When the (1 0 1) surface plane of PdSn2 [Cmce, no. 64] is calculated with r2SCAN meta-GGA, the E_vac − EF is 4.42 eV.
When the (111) surface of LaNiGe2 [Cmcm] (no spin) is calculated with r2SCAN meta-GGA, the E_vac − EF is 3.83 eV.
When the (11-2) surface of GdTi4C2O4 [P2/m] is calculated with r2SCAN meta-GGA, the E_vac − EF is 2.42 eV.
We ran r2SCAN+rVV10 on the (0001) surface plane of ordered K0.5Na0.5NbTe2 [P-3m1, no. 164] and found that its E_vac − EF is 2.03 eV.
We ran r2SCAN+rVV10 on the (100) surface of rock-salt ScSb [Fm-3m] and found that its E_vac − EF is 4.33 eV.
When the (0001) surface of CsScTa2S6 [P63/mcm] is calculated with r2SCAN meta-GGA, the E_vac − EF is 1.89 eV.
We ran r2SCAN+rVV10 on the (10-11) surface of ThZr2 [P6/mmm] and found that its E_vac − EF is 3.56 eV.
We ran r2SCAN meta-GGA on the (121) surface of SrZn2 [Imma] and found that its E_vac − EF is 2.90 eV.
We ran r2SCAN meta-GGA on the (100) surface of LaCoGe [P213] (no spin) and found that its E_vac − EF is 2.90 eV.
We ran r2SCAN+rVV10 on the (10-11) surface of RhB [P63/mmc] and found that its E_vac − EF is 5.31 eV.
When the (1 1 8) surface plane of LuZrGa4 [I-4m2, no. 119] is calculated with r2SCAN meta-GGA, the E_vac − EF is 4.00 eV.
When the (1 1 2) surface plane of ordered Hf0.5Zr0.5Os2Si [P4/mmm, no. 123] is calculated with r2SCAN meta-GGA, the E_vac − EF is 4.35 eV.
We ran r2SCAN meta-GGA on the (1 0 0) surface plane of ScTiN2 [Fd-3m, no. 227] and found that its E_vac − EF is 2.44 eV.
We ran r2SCAN meta-GGA on the (21-34) surface plane of Ti6TaRu7 [R-3, no. 148] and found that its E_vac − EF is 3.67 eV.
We ran r2SCAN meta-GGA on the (0 1 1) surface plane of LuTi2N2 [Immm, no. 71] and found that its E_vac − EF is 3.69 eV.
We ran r2SCAN meta-GGA on the (0 0 1) surface plane of TaMo2Sb [P4/nmm, no. 129] and found that its E_vac − EF is 4.85 eV.
When the (221) surface of MgHf3O [Pm-3m] is calculated with r2SCAN+rVV10, the E_vac − EF is 3.83 eV.
When the (1 1 0) surface plane of Cs2Pt2In [Ibam, no. 72] is calculated with r2SCAN+rVV10, the E_vac − EF is 1.70 eV.
We ran DFT (PBEsol) on the (12-35) surface of Li2MgNi2 [R-3m] (no spin) and found that its E_vac − EF is 3.30 eV.
We ran r2SCAN+rVV10 on the (0 1 1) surface plane of Lu3Pd [Pnma, no. 62] and found that its E_vac − EF is 3.41 eV.
When the (110) surface of HfSe [I41md] is calculated with r2SCAN+rVV10, the E_vac − EF is 3.23 eV.
When the (11-23) surface plane of NiHf6Te8 [R-3, no. 148] (non-spin-polarized) is calculated with r2SCAN meta-GGA, the E_vac − EF is 4.14 eV.
When the (1 1 0) surface plane of NiSi [Pmmn, no. 59] (non-spin-polarized) is calculated with r2SCAN meta-GGA, the E_vac − EF is 4.77 eV. In experiments on NiSi (Pnma), the work function is 4.82 eV.
We ran r2SCAN meta-GGA on the (0 1 1) surface plane of Er6Cu2Al [Immm, no. 71] and found that its E_vac − EF is 3.35 eV.